Ga3Pd, (100)-oriented slab, thickness ≈ 8 Å, Al substituted for the outermost Ga
functional: PBEsol
remark: doubtful
density of states within about 0.2 eV of the Fermi level: 0.403 states/eV per atom

monoclinic In2Ba3As4 (C2/m, monoclinic)
functional: PBEsol
lowest optical phonon at the zone centre (negative if imaginary): 42.79 cm⁻¹

HfZrAl (P63/mmc)
functional: PBEsol
formation energy: -0.3 eV/atom

triclinic SnGe11 (P1, triclinic), substitutional As on the Ge site (site 9 of 11), sublattice concentration 1/33
functional: optPBE-vdW
remark: doubtful: it includes the strain energy of another functional's geometry
substitution energy: 0.4 eV

MgZnTe2 (Pnma)
functional: r²SCAN
computed smallest direct gap: 2.185 eV

rhombohedral Pd3Te8 (R-3, rhombohedral), neutral antisite Te on the Pd sublattice, 33-atom supercell, Pd-rich conditions
functional: HSE06
remark: doubtful: it includes the strain energy of another functional's geometry
formation energy: 2.6 eV

Nb12BiSb3 (Fm-3)
functional: PET-MAD-S 1.6 (machine-learned potential)
bulk modulus: 150 GPa

BaVS2O8 (R-3), neutral S vacancy, 36-atom cell
functional: PBEsol
net spin moment of the cell: 3 μB
largest spin moment on one atom: 0.740 μB

tetragonal Ni12Zr (I4/mmm, tetragonal)
functional: HISS
density of states within about 0.4 eV of the Fermi level: 0.255 states/eV per atom
spin polarisation near the Fermi level: 3.47 %
largest spin moment on one atom: 0.914 μB

monoclinic KCsO (C2/m, monoclinic), (001) face, 13.5 Å thick layer
functional: r²SCAN
surface energy: 0.2 J/m2

TaCo2Al (Fm-3m), Mn substituting for Ta, 1 in 8
functional: PBEsol
substitution energy: 0.5 eV

MgSc2Pd4Sn (R-3m), (11-20) surface, 11.4 Å film
functional: PBEsol
surface energy: 1.3 J/m2

Mg2BrI3 (Pm), sheet, 3 layers
functional: HSEsol
computed band gap: 4.5 eV

Ca4Pd3PtIn2 (P1)
functional: r²SCAN
density: 6.574 g/cm³
mean distance to the nearest neighbour: 2.828 Å
lattice constant a: 5.715 Å
lattice constant b: 5.811 Å
lattice constant c: 8.150 Å
mean distance from Pt to its 10 nearest neighbours: 2.993 Å

monoclinic Ir6RuMnNb4 (C2/m, monoclinic)
functional: vdW-DF
magnetic moment: 0.1 μB/atom

orthorhombic LaBaNO (Pmc21, orthorhombic), neutral vacancy on the La sublattice, simulation box of 32 atoms
functional: r2SCAN0
net spin moment of the cell: 3 μB
largest spin moment on one atom: 0.736 μB

monoclinic Sn2Mg5SrO (Cm, monoclinic)
functional: SevenNet-l3i5 (machine-learned potential)
highest zone-centre vibration of the computed cell: 501.1 cm⁻¹
energy of mixing from Sr6Sn2O and Mg6Sn2O in the P-3m1 structure: 40.23 meV/atom

trigonal BaSbAs (P3m1, trigonal), (11-20) face, 12.0 Å thick layer
functional: MVS
computed band gap: 0.0 eV

orthorhombic Al5Cu2NiCoRu (Amm2, orthorhombic)
functional: LDA
magnetic moment: 0.0 μB/atom

YCuO3 (Pnma), neutral O interstitial, 40-atom cell
functional: r²SCAN
remark: doubtful
largest spin moment on one atom: 0.444 μB

tetragonal VTiN (P4/nmm, tetragonal)
functional: r²SCAN
lattice constant a: 3.043 Å
lattice constant c: 7.142 Å
density: 5.664 g/cm³
mean distance to the nearest neighbour: 1.992 Å
shortest distance between two atoms: 1.956 Å

orthorhombic Ru6NbHf5 (Immm, orthorhombic), (001) face, 20.3 Å thick layer
functional: HSE06
work function: 4.3 eV

breyite (CaSiO3) (P-1), In substituting for Ca (site 3 of 3), 1 in 6
functional: HSE06
substitution energy: 5.4 eV

tetragonal Ir4ScY3 (P4/mmm, tetragonal), (110) face, 9.3 Å thick layer
functional: r²SCAN
density of states within about 0.2 eV of the Fermi level: 0.695 states/eV per atom

orthorhombic Al3TiRh6Ir6 (Fmm2, orthorhombic)
functional: PET-OMAD-S (machine-learned potential)
shear modulus (Hill average): 124.4 GPa
Young's modulus (Hill average): 321.6 GPa
highest zone-centre vibration of the computed cell: 301.3 cm⁻¹
energy of mixing from Ir3Rh3Al2 and Ir3Rh3Ti2 in the Pmmm structure: -7.454 meV/atom
Poisson's ratio (Hill average): 0.292
longitudinal speed of sound in a polycrystal: 5.434 km/s

tetragonal Au2AgCuBa4O8 (I4/mmm, tetragonal)
functional: PBEsol
density of states within about 0.4 eV of the Fermi level: 0.676 states/eV per atom
energy of mixing from Ba2CuAuO4 and Ba2AgAuO4 in the P4/mmm structure: -7.490 meV/atom

monoclinic Ga2Sr3As4 (C2/c, monoclinic), neutral Ga self-interstitial, 36-atom cell, μ_i = μ_i(pure element)
functional: HSE06
remark: doubtful: it includes the strain energy of another functional's geometry
formation energy: 2.1 eV

monoclinic Sn3Hf2S9Se (Cm, monoclinic), freestanding sheet, 2 ML
functional: HSE06+D3(BJ)
computed smallest direct gap: 2.152 eV

tetragonal PH4Br (phosphonium bromide) (P4/nmm, tetragonal), freestanding sheet, 1L
functional: PBEsol+D3(BJ)
computed smallest direct gap: 4.921 eV

orthorhombic ZnMg2S2Se (Cmc21, orthorhombic), (110) face, 18.0 Å thick layer
functional: PBEsol
electron affinity: 3.6 eV

monoclinic CuBaSi2P3 (P21/m, monoclinic), substitutional Al on the Si site, sublattice concentration 1/8
functional: LDA
computed widest gap near the Fermi level: 0.255 eV
computed gap between filled and empty levels: 0.000 eV

rhombohedral Pb2O3 (lead sesquioxide) (R-3, rhombohedral), substitutional Sb on the Pb site (6-fold site), sublattice concentration 1/16
functional: LDA
remark: doubtful: it includes the strain energy of another functional's geometry
substitution energy: -1.7 eV